{"compound": "hydroxylated α-Al2O3 substrate, (0001) face, bridging OH site density 15.3 nm⁻²", "system": "reaction O-H* + CoCp2 → O-Co(C5H5)* + CpH (first ligand exchange), 1.37 nm² cell", "method": "RPBE//r2SCAN+rVV10", "remark": "r2SCAN+rVV10 missed its lab check on barriers; a higher saddle may lie on the way; a lower path may exist; a spin crossing wasn't calculated; includes a rearrangement after desorption; its electronic state is in doubt; the path was followed in a higher electronic state", "overall barrier (largest rise from any state to a later one, desorption included) [eV]": 3.49}
{"compound": "near-surface diffusion of atomic C into the Ir(100) slab", "system": "1.7 C atoms/nm², from its most stable site on the surface to that up to 2.15 Å deep", "method": "BEEF-vdW on rescaled rev-vdW-DF2 geometries", "remark": "the real surface reconstructs, unlike this one", "overall barrier (without zero-point energy) [eV]": 2.46}
{"compound": "near-surface diffusion of atomic C into the Pd(100) slab", "system": "1.6 C atoms/nm², from its most stable site up to 2.15 Å deep to that 2.15 to 4.3 Å deep", "method": "rev-vdW-DF2", "overall barrier (without zero-point energy) [eV]": 1.29, "zero-point correction to the barrier [eV]": -0.01, "rate prefactor (300 °C) [s⁻¹]": 6.6e+12}
{"compound": "β-Si3N4(0001) with 6.0 NH2 and 6.0 NH per nm²", "system": "reaction N-Ti(NMe2)3* + NH3 → N-Ti(NH2)(NMe2)2* + HNMe2 (co-reactant's ligand exchange; following N-H* + Ti(NMe2)4 → N-Ti(NMe2)3* + HNMe2; the grafted Ti is bonded to one NH of the surface), 1.50 nm² cell", "method": "ωB97M-V//r2SCAN+rVV10", "remark": "r2SCAN+rVV10 missed its lab check on barriers; includes a rearrangement after desorption", "overall barrier (largest rise from any state to a later one, desorption included) [eV]": 0.94}
{"compound": "monoclinic ZrO2(001) with a bridging hydroxyl coverage of 7.5 OH/nm²", "system": "reaction O-H* + Zr(NEtMe)4 → O-Zr(NEtMe)3* + HNEtMe (first ligand exchange), 1.07 nm² cell", "method": "HSE06-D3(BJ)//r2SCAN+rVV10", "remark": "r2SCAN+rVV10 missed its lab check on barriers", "overall barrier (largest rise from any state to a later one, desorption included) [eV]": 0.91}
{"compound": "amorphous SiO2 surface bearing 4.1 OH per square nanometre", "system": "etch step (*O)3Si(OH) + HF(g) + NH3(g) → (*O)2SiF(OH) + *OH + NH3(g) (HF breaking the Si-O back bond, with NH3 as the proton's relay), at a site where one Si atom starts bonded to O at 1.60, O at 1.63, O at 1.64, O at 1.64 Å, 1.45 nm² cell", "method": "ωB97M-V//r2SCAN+rVV10", "remark": "r2SCAN+rVV10 missed its lab check on barriers; a better way to the gas may need less; a higher saddle may lie on the way; one patch of a glass that a learned potential made; one site of one small amorphous model; the saddle covers only a later part of the step; the surface is metastable, as it has a lower form", "overall barrier (largest rise from any state to a later one, desorption included) [eV]": 0.77}
{"compound": "Rh(111) with its terrace covered by 1.0 Br per nm²", "system": "etch step *RhBr + *Br → RhBr2(g) (the Rh is an adatom, and takes Br from the terrace), 0.99 nm² cell", "method": "RPBE//r2SCAN+rVV10", "remark": "not checked against measurements; its electronic state is in doubt; r2SCAN+rVV10's magnetism here may be an artefact; the open-shell product is less sure; the saddle may be that of another motion", "overall barrier (largest rise from any state to a later one, desorption included) [eV]": 3.11}
{"compound": "AlN(0001), with NH2 on three in four of the top Al atoms and NH3 on the rest", "system": "etch step *Al + *NH2 + HCl(g) → *Al-Cl + NH3(g) (HCl turning NH2 into NH3), 1.00 nm² cell", "method": "rev-vdW-DF2//r2SCAN+rVV10", "remark": "not checked against measurements; a better way to the gas may need less; a higher saddle may lie on the way; a lower path may exist; other bonds change too; the polar slab has an unscreened field; the saddle covers only a later part of the step; the saddle may be that of another motion", "overall barrier (largest rise from any state to a later one, desorption included) [eV]": 1.93}